Simulation summary

At the DFT-r2SCAN level, vacancy-assisted diffusion of substitutional As on P sites in GaP (gallium monophosphide) (path: the lowest for long-range travel, charge -1) (remark: a rival form or path lies close; not checked against measurements) shows a lowest principal value of the migration dipole tensor, P_saddle − ⟨P_ground⟩ with the ground state averaged over its orientations (positive when it dilates the lattice) of -6.3 eV, a middle eigenvalue of ΔP = P_saddle − ⟨P_ground state⟩, with ⟨ ⟩ the average over orientations (positive for lattice expansion) of 4.5 eV and a largest principal value of the saddle-point elastic dipole tensor relative to the orientationally averaged ground-state dipole tensor (positive for lattice expansion) of 14.7 eV.
At the DFT-r2SCAN level, diffusion of interstitial Ni in InP (indium monophosphide) (path: the lowest for long-range travel, charge 0) (remark: this method missed its lab check) shows a lowest principal value of the migration dipole tensor, P_saddle − ⟨P_ground⟩ with the ground state averaged over its orientations (positive when it dilates the lattice) of -3.0 eV, a middle eigenvalue of ΔP = P_saddle − ⟨P_ground state⟩, with ⟨ ⟩ the average over orientations (positive for lattice expansion) of -2.9 eV and a largest principal value of the saddle-point elastic dipole tensor relative to the orientationally averaged ground-state dipole tensor (positive for lattice expansion) of 5.0 eV.
At the DFT-HSE06 level, vacancy-assisted diffusion of substitutional Hf on B sites in BN (boron nitride) [F4̄3m] (path: the lowest for long-range travel, charge -2) (remark: not checked against measurements) shows a lowest principal value of the migration dipole tensor, P_saddle − ⟨P_ground⟩ with the ground state averaged over its orientations (positive when it dilates the lattice) of -24.9 eV, a middle eigenvalue of ΔP = P_saddle − ⟨P_ground state⟩, with ⟨ ⟩ the average over orientations (positive for lattice expansion) of 5.7 eV and a largest principal value of the saddle-point elastic dipole tensor relative to the orientationally averaged ground-state dipole tensor (positive for lattice expansion) of 26.6 eV.
According to RPBE, vacancy-assisted diffusion of substitutional Mo on Au sites in Au (gold) (path: the lowest for long-range travel) (remark: the same calculation in PBEsol missed its lab check) has a lowest principal value of the migration dipole tensor, P_saddle − ⟨P_ground⟩ with the ground state averaged over its orientations (positive when it dilates the lattice) of 1.1 eV, a middle eigenvalue of ΔP = P_saddle − ⟨P_ground state⟩, with ⟨ ⟩ the average over orientations (positive for lattice expansion) of 2.1 eV and a largest principal value of the saddle-point elastic dipole tensor relative to the orientationally averaged ground-state dipole tensor (positive for lattice expansion) of 7.4 eV.
According to DFT-r2SCAN, vacancy-assisted diffusion of substitutional Sc on Mg sites in MgO (magnesium monoxide) (path: the lowest for long-range travel, charge -1) (remark: not checked against measurements) has a lowest principal value of the migration dipole tensor, P_saddle − ⟨P_ground⟩ with the ground state averaged over its orientations (positive when it dilates the lattice) of -4.6 eV, a middle eigenvalue of ΔP = P_saddle − ⟨P_ground state⟩, with ⟨ ⟩ the average over orientations (positive for lattice expansion) of -2.3 eV and a largest principal value of the saddle-point elastic dipole tensor relative to the orientationally averaged ground-state dipole tensor (positive for lattice expansion) of 19.2 eV.
According to DFT-r2SCAN, diffusion of interstitial He in cubic boron monoarsenide (path: the lowest for long-range travel, charge 0) (remark: not checked against measurements) has a lowest principal value of the migration dipole tensor, P_saddle − ⟨P_ground⟩ with the ground state averaged over its orientations (positive when it dilates the lattice) of -4.7 eV, a middle eigenvalue of ΔP = P_saddle − ⟨P_ground state⟩, with ⟨ ⟩ the average over orientations (positive for lattice expansion) of 5.2 eV and a largest principal value of the saddle-point elastic dipole tensor relative to the orientationally averaged ground-state dipole tensor (positive for lattice expansion) of 5.2 eV.
According to DFT-HSE06, diffusion of interstitial Ni in theta-aluminium oxide (path: the lowest for long-range travel along one line, charge 0) (remark: not checked against measurements) has a lowest principal value of the migration dipole tensor, P_saddle − ⟨P_ground⟩ with the ground state averaged over its orientations (positive when it dilates the lattice) of -3.4 eV, a middle eigenvalue of ΔP = P_saddle − ⟨P_ground state⟩, with ⟨ ⟩ the average over orientations (positive for lattice expansion) of -1.6 eV and a largest principal value of the saddle-point elastic dipole tensor relative to the orientationally averaged ground-state dipole tensor (positive for lattice expansion) of 1.5 eV.
According to DFT-r2SCAN, diffusion of interstitial Cu in wurtzite beryllium monoxide (path: the lowest for long-range travel within one plane, charge 0) (remark: a rival form or path lies close; the supercell may bias an open shell's anisotropy; not checked against measurements) has a lowest principal value of the migration dipole tensor, P_saddle − ⟨P_ground⟩ with the ground state averaged over its orientations (positive when it dilates the lattice) of -0.9 eV, a middle eigenvalue of ΔP = P_saddle − ⟨P_ground state⟩, with ⟨ ⟩ the average over orientations (positive for lattice expansion) of -0.7 eV and a largest principal value of the saddle-point elastic dipole tensor relative to the orientationally averaged ground-state dipole tensor (positive for lattice expansion) of 6.1 eV.
According to DFT-PBEsol, vacancy-assisted diffusion of substitutional Cl on O sites in argutite (germanium oxide) (path: the lowest for long-range travel, charge +1) (remark: not checked against measurements) has a lowest principal value of the migration dipole tensor, P_saddle − ⟨P_ground⟩ with the ground state averaged over its orientations (positive when it dilates the lattice) of 15.7 eV, a middle eigenvalue of ΔP = P_saddle − ⟨P_ground state⟩, with ⟨ ⟩ the average over orientations (positive for lattice expansion) of 28.8 eV and a largest principal value of the saddle-point elastic dipole tensor relative to the orientationally averaged ground-state dipole tensor (positive for lattice expansion) of 31.2 eV.